According to HSE06 with spin–orbit coupling, holes in BaIn(BF4)F2 (space group P1) has a Seebeck coefficient at 300 K (doping 1e+18 per cm³) of 706 μV/K, a Seebeck coefficient at 300 K (doping 1e+19 per cm³) of 508 μV/K, a Seebeck coefficient at 300 K (doping 1e+20 per cm³) of 310 μV/K and a Seebeck coefficient at 300 K (doping 1e+21 per cm³) of 120 μV/K. At the r²SCAN+U level, double perovskite Pr2CoTiO6 (remark: without LO-TO splitting) shows a highest zone-center phonon of 697 cm-1. At the r2SCAN level, Ba3Nb2O2(PO4)4 (space group No. 2) (at T = 300 K) shows a cubic forces at classical thermal displacements percent of harmonic of 14, a four phonon percent of heat carrying phonons scattering of 22 and a tunnelling percent of conductivity of 41. At the r²SCAN and HSE06 level, alpha-Cu2P2O7 (space group C2/c) shows a strongest infrared line of 1022 cm-1, a strongest infrared line's intensity of 2147 km/mol, a total infrared intensity of 8661 km/mol and a highest polar longitudinal frequency of 1276 cm-1.